Q: What does r²SCAN give for Be2Zn in Fd-3m, No. 227?
A: The density is 4.70 g/cm³, the cohesive energy is 2.98 eV/atom and the states at Fermi level is 0.112 per eV per atom.

Task: estimate the r²SCAN result for Ca2PbH2 in I4/mmm.
Answer: density 4.93 g/cm³, energy above competing phases -40 meV/atom, cohesive energy 3.04 eV/atom and states at Fermi level 0.11 per eV per atom

Task: estimate the r2SCAN+rVV10 result for BaPb3Bi4 in P4/mmm.
Answer: density 10.26 g/cm³, energy above competing phases 88 meV/atom, cohesive energy 2.93 eV/atom and states at Fermi level 0.58 per eV per atom

Q: What does r²SCAN give for Cu2KS2 in Imm2, No. 44?
A: The density is 3.07 g/cm³, the energy above competing phases is 73 meV/atom, the cohesive energy is 3.54 eV/atom and the states at Fermi level is 0.29 per eV per atom.

Q: What does r2SCAN+rVV10 give for As2La in Cc, No. 9?
A: The density is 6.35 g/cm³, the energy above competing phases is -29 meV/atom and the cohesive energy is 4.70 eV/atom.
Experiment gives As2La (high-temperature As2La type (above 750 C), C2/c) a density of 6.389 g/cm³ (B2/b setting, gamma = 135.16 deg, X-ray diffraction).

Q: What does r²SCAN give for VFeP in Pnma?
A: The density is 6.77 g/cm³, the energy above competing phases is -77 meV/atom, the cohesive energy is 4.95 eV/atom and the states at Fermi level is 0.24 per eV per atom.

Q: What does r2SCAN+rVV10 give for Ba2Cl6Zn in Fm-3m, No. 225?
A: The density is 4.14 g/cm³, the energy above competing phases is 46 meV/atom and the cohesive energy is 4.01 eV/atom.

Q: What does r²SCAN give for Cs2NaI in R-3m?
A: The density is 2.43 g/cm³, the energy above competing phases is 80 meV/atom, the cohesive energy is 1.73 eV/atom and the states at Fermi level is 0.23 per eV per atom.